First-principles data

Q: What does r²SCAN give for an In atom (with a share of the trapped electrons; neighbours O at 2.10, 2.12, 2.13 and 2.42 Å; nearest metal In at 2.67 Å; 2.7 Å from the defect) at interstitial H (charge -1; as a hydroxyl; nearest metals Zn at 2.5 Å, Ga at 2.6 Å, Zn at 2.6 Å, Zn at 2.6 Å and In at 2.7 Å) in a-InGaZnO (In:Ga:Zn = 3:1:2) (remark: such values missed their lab check, which had only other elements; a learned potential made the glass; it may ionize in a larger cell; metals trap two of the electrons, and in HSE06 such forms are almost never as stable as charge +1; includes a lasting rearrangement of the glass)?
A: The ¹¹⁵In NQCC (C_Q) is 288 MHz and the η (EFG) is 0.74.

Task: estimate the HSE06 on r²SCAN geometries result for an In atom (bonded to 6 O; 3.49 Å from the defect) at an O vacancy (charge 0; the missing O was bonded to 2 In and 1 Ga; nearest metals In at 1.5 Å, Ga at 1.7 Å, In at 2.5 Å, Zn at 3.2 Å and In at 3.5 Å) in amorphous InGaZnO4 of low density (5.53 g/cm³) (remark: such values missed their lab check, which had only other elements; a learned potential made the glass; the sign means little, as η is near 1).
Answer: ¹¹⁵In NQCC (C_Q) 121 MHz

Task: estimate the r²SCAN result for an In atom (bonded to 6 O at 2.13 to 2.24 Å) in a-InGaZnO (In:Ga:Zn = 2:2:1) (melt-quench model no. 3, without defects) (remark: such values missed their lab check, which had only other elements; a learned potential made the glass; the sign means little, as η is near 1).
Answer: ¹¹⁵In NQCC (C_Q) 129 MHz and η (EFG) 0.90

Task: estimate the LAK on r²SCAN geometries result for an In atom (bonded to 6 O; 2.69 Å from the defect) at an O vacancy holding two H (charge +2; as one H on metal and a hydroxyl; the missing O was bonded to 3 In; nearest metals In at 2.1 Å, In at 2.5 Å, Zn at 2.8 Å, In at 2.9 Å and Zn at 3.4 Å) in a-InGaZnO (In:Ga:Zn = 4:2:3) (remark: such values missed their lab check, which had only other elements; a learned potential made the glass).
Answer: ¹¹⁵In NQCC (C_Q) 214 MHz

Q: What does HSE06 on r²SCAN geometries give for an In atom (bonded to 5 O; 2.23 Å from the defect) at an O vacancy (charge 0; the missing O was bonded to 2 In and 1 Ga; nearest metals Ga at 1.6 Å, In at 1.7 Å, In at 2.2 Å, Zn at 2.7 Å and Ga at 2.7 Å) in a-InGaZnO (In:Ga:Zn = 1:3:2) (remark: such values missed their lab check, which had only other elements; a learned potential made the glass; the sign means little, as η is near 1)?
A: The ¹¹⁵In NQCC (C_Q) is 214 MHz.

Task: estimate the r²SCAN result for an In atom (bonded to 6 O; 3.73 Å from the defect) at interstitial H (charge -1; as a hydroxyl; nearest metals In at 2.4 Å, In at 2.6 Å, In at 2.7 Å, In at 2.8 Å and Ga at 3.1 Å) in amorphous InGaO_x (In/Ga = 2/1) (remark: such values missed their lab check, which had only other elements; a learned potential made the glass; metals trap two of the electrons, and in HSE06 such forms are almost never as stable as charge +1).
Answer: ¹¹⁵In NQCC (C_Q) -106 MHz and η (EFG) 0.85

Task: estimate the r²SCAN result for an In atom (bonded to 6 O; 3.54 Å from the defect) at interstitial H (charge -1; as H on metal; nearest metals Zn at 1.6 Å, Zn at 1.7 Å, Zn at 2.9 Å, Ga at 3.2 Å and In at 3.5 Å) in amorphous In-Ga-Zn oxide (In:Ga:Zn = 1:1:4) (remark: such values missed their lab check, which had only other elements; a learned potential made the glass; usually not the lowest form at this charge; includes a lasting rearrangement of the glass).
Answer: ¹¹⁵In NQCC (C_Q) -118 MHz and η (EFG) 0.43

Q: What does LAK on r²SCAN geometries give for an In atom (bonded to 6 O at 2.11 to 2.32 Å) in a-InGaZnO (In:Ga:Zn = 4:1:1) (melt-quench model no. 3, without defects) (remark: such values missed their lab check, which had only other elements; a learned potential made the glass)?
A: The ¹¹⁵In NQCC (C_Q) is -213 MHz.

Task: estimate the r²SCAN result for an In atom (bonded to 6 O; 3.86 Å from the defect) at an O vacancy holding one H (charge -1; as H on metal; the missing O was bonded to 2 In, 1 Ga and 1 Zn; nearest metals In at 1.8 Å, In at 1.9 Å, In at 2.7 Å, In at 3.3 Å and Ga at 3.6 Å) in a-InGaZnO (In:Ga:Zn = 5:1:3) (remark: such values missed their lab check, which had only other elements; a learned potential made the glass; it may ionize in a larger cell; metals trap two of the electrons, and in HSE06 such forms are almost never as stable as charge +1).
Answer: ¹¹⁵In NQCC (C_Q) 222 MHz and η (EFG) 0.51

Q: What does r²SCAN give for an In atom (bonded to 6 O; 3.82 Å from the defect) at an O vacancy holding two H (charge 0; as two H on metals; the missing O was bonded to 2 In and 2 Zn; nearest metals In at 2.1 Å, Zn at 2.2 Å, Zn at 2.3 Å, In at 2.3 Å and Zn at 3.3 Å) in amorphous InZnO_x (In/Zn = 2/1) (remark: such values missed their lab check, which had only other elements; a learned potential made the glass; the sign means little, as η is near 1)?
A: The ¹¹⁵In NQCC (C_Q) is -196 MHz and the η (EFG) is 0.99.

Task: estimate the LAK on r²SCAN geometries result for an In atom (bonded to 6 O; 3.62 Å from the defect) at an O vacancy holding one H (charge +1; as H on metal; the missing O was bonded to 3 In; nearest metals In at 1.6 Å, In at 2.2 Å, In at 2.4 Å, In at 3.1 Å and In at 3.8 Å) in amorphous In2O3 (remark: such values missed their lab check, which had only other elements; a learned potential made the glass; includes a lasting rearrangement of the glass).
Answer: ¹¹⁵In NQCC (C_Q) 201 MHz

Q: What does r²SCAN with semicore states give for an In atom (bonded to 5 O at 2.04 to 2.33 Å) in a-InGaZnO (In:Ga:Zn = 10:1:1) (melt-quench model no. 4, without defects) (remark: such values missed their lab check, which had only other elements; a learned potential made the glass)?
A: The ¹¹⁵In NQCC (C_Q) is 178 MHz.